[r²SCAN+rVV10//rev-vdW-DF2] AlI3 adsorbed on Al-terminated Al3Ta(110) precovered with 17.9 Ta per nm², 1.4 nm² cell (remark: the same calculation in rev-vdW-DF2 missed its lab check on clean surfaces; an adsorbed state may be short-lived; it may split as it lands): Ead (negative = bound) = -4.78 eV, change in adsorption energy relative to the clean surface (positive = weaker binding) = -2.04 eV
[DFT (PBEsol)] polar orthorhombic (Pca21) ZrO2 with Mg on 6.25% of the cation sites and Mo on 6.25% of the cation sites, stress-free, one quasi-random Zr28Mg2Mo2O64 cell, single domain, axis 1 the long one and 3 along the polarization as counted from fluorite (remark: not checked against measurements): 33 component of the piezoelectric strain tensor d = -2.8 pm/V, 31 component of the piezoelectric strain tensor d = -5.9 pm/V, 32 component of the piezoelectric strain tensor d = -2.9 pm/V, 15 component of the piezoelectric strain tensor d = -4.8 pm/V, 24 component of the piezoelectric strain tensor d = 11.3 pm/V, clamped-film piezoelectric coefficient d33,f along c = -5.23 pm/V
[PBEsol on HSE06 geometries] AlN (aluminum nitride), Ga replacing Al neighboring the H interstitial (Ga(Al)–H(i)), charge 0, spin 1/2, about Cs symmetry, nucleus: Ga with 4 N at 1.94 to 1.95 Å, part of the defect, 2.46 Å from the atom with the most spin (remark: this charge is never the stable one; the sign means little, as η is near 1): ⁶⁹Ga quadrupole coupling constant = -3.12 MHz
[PBEsol on HSE06 geometries] tetragonal germanium dioxide, Au replacing Ge (AuGe), charge -1, spin 1, about D2h symmetry, nucleus: Ge with 6 O at 1.84 to 1.91 Å, 3.44 Å from the atom with the most spin, mean of 4 alike (remark: the isotropic part lacks core polarization): isotropic ⁷³Ge hyperfine constant = -1.01 MHz, anisotropic ⁷³Ge hyperfine coupling constant b (A∥ = a + 2b) = -0.14 MHz
[DFT (r2SCAN)] H interstitial close to the Ge(001)/Al2O3 interface, 6.8 Å into the Ge from interface 2, the lower (001) face of Ge against Al2O3, bonded to 2 Ge at charge +1, bonded to 1 Ge at charge -1 (remark: one site in one model; shallow levels aren't counted): energetically favored charge state with EF at the VBM of germanium = 1 e, q(EF = EC), Ge = -1 e
[DD-PBE0 on HSE06 geometries] GaP (gallium phosphide), Ga-on-P antisite defect (GaP), charge -1, spin 1/2, about Cs symmetry, nucleus: Ga with 4 P at 2.36 Å, 6.01 Å from the atom with the most spin, mean of 2 alike: Voronoi spin population of the atom = 0.017 electrons
[LAK on r²SCAN geometries] amorphous Ga-Zn-O with Ga:Zn = 2:1, O atom (bonded to 1 Ga and 2 Zn; 2.54 Å from the defect) at an O vacancy holding one H (charge -1; as H on metal; the missing O was bonded to 3 Ga; nearest metals Ga at 1.6 Å, Ga at 1.7 Å, Ga at 2.2 Å, Zn at 3.3 Å and Ga at 3.5 Å) (remark: such values missed their lab check; a learned potential made the glass; metals trap two of the electrons): NQCC C_Q for ¹⁷O = 5.23 MHz
[binary-encounter-Bethe (BEB) theory on G0W0 levels//ωB97X-D3(BJ)] gaseous SnHI2, name: hydridodiiodotin (remark: not checked against measurements): total electron-impact ionization cross section at 70 eV = 15.7 Å², total electron-impact ionization cross section at 100 eV = 14.1 Å², total electron-impact ionization cross section at 200 eV = 9.99 Å², total electron-impact ionization cross section at 500 eV = 5.38 Å², total electron-impact ionization cross section at 1000 eV = 3.14 Å²
[DFT (r2SCAN)] wurtzite ZnO with Co on 4.17% of the cation sites, stress-free, one quasi-random Zn46Co2O48 cell (remark: not checked against measurements): a = 3.236 Å, unit-cell dimension along the c axis = 5.213 Å
[binary-encounter-Bethe (BEB) theory on G0W0 levels//ωB97X-D3(BJ)] gaseous ZrH(vinyl)3, name: hydridotrivinylzirconium (remark: not checked against measurements): total electron ionization (EI) cross-section maximum = 22.0 Å², position of the maximum in the electron ionisation cross-section = 68 eV
[BEEF-vdW on rescaled rev-vdW-DF2 geometries] substitutional Hf at a top-layer Co site of the Co/Si-terminated CoSi2(110) surface, Hf relaxes off the site (remark: the same calculation in rev-vdW-DF2 missed its lab check on pure metals): E_sub (Hf from Hf(s), Co to FM Co(s)) = 0.42 eV, segregation energy relative to the equivalent site 3.8 Å below the surface (negative if this site is favored) = -1.76 eV
[DFT (r2SCAN)] cubic Y2O3 in Ia-3, F on O's site next to Zr on Y's site, in its lowest form at each charge (remark: not checked against measurements): transition level ε(0/-1) measured from the VBM = 4.49 eV, linear pressure coefficient of ε(0/-1) − E_VBM = 18 meV/GPa, d[EC − ε(0/-1)]/dP = 9 meV/GPa